First-principles data

r2SCAN gives In2Se (P63/mmc) a ΔE_f of -0.4 eV atom⁻¹.